Computed values

When Sr2Mg2Au2SiGe3 (C2) is calculated with DFT-PBEsol, the average volume per atom is 20.9 Å^3/atom.

When SrMgAu₂Al₂ (P3̄m1, #164) is calculated with DFT-PBEsol, the elastic stiffness coefficient c33 is 89.37 GPa, the elastic stiffness coefficient c44 is 26.17 GPa, the Poisson's ratio (Voigt–Reuss–Hill average) is 0.277, the v_L (polycrystal) is 3.992 km/s, the S-wave velocity of the polycrystalline material is 2.216 km/s and the Debye temperature from elastic constants is 265.2 K.

We ran PBEsol+D3 on BaAl₂SiSe₆ (P1, #1) and found that its average electron effective mass is 0.42 m_e.

We ran PET-OMat-S (machine-learned potential) on TiNH (F4̄3m, #216) (remark: without LO-TO splitting) and found that its ω_max(Γ) is 1118 cm^-1.

When Sr₃Al₂S₆ (I4/mmm, #139) is calculated with DFT (r2SCAN), the volumetric mass density is 3.299 g/cm3, the mean distance to the closest neighbouring atom is 2.494 angstrom, the unit cell dimension a is 4.625 angstrom, the lattice parameter c is 23.96 angstrom and the average distance from the S site to its first coordination shell is 2.356 angstrom.

We ran hybrid DFT (HSE06) on Rb3CdH5 (I4/mcm) and found that its calculated bandgap is 4.18 eV.

When W₂Ru (Cmmm, #65) is calculated with MACE-MPA-0 (machine-learned potential), the average volume per atom is 15.2 Å^3/atom.

When Ga2Sb2SeSTe4 (P2/m) is calculated with r²SCAN+D3(BJ), the average distance from the Ga site to its 6 nearest neighbors is 2.833 angstrom.

We ran PET-OMAD-S (machine-learned potential) on AgScTe₂ (P4̄m2, #115) and found that its E_form is -0.58 eV atom⁻¹.

We ran SOGGA on TiRhCu₄ (F4̄3m, #216) and found that its average volume per atom is 12.2 Å^3/atom.

When Lu₃AlC (Pm3̄m, #221) (constrained to the Y₃AlC lattice) is calculated with SevenNet-l3i5 (machine-learned potential) (remark: without LO-TO splitting), the ω_max(Γ) is 336 cm^-1.

We ran DFT-PBEsol on TiMo₅AlAg (Pmm2, #25) and found that its ρ(300 K) is 91.0 μΩ·cm.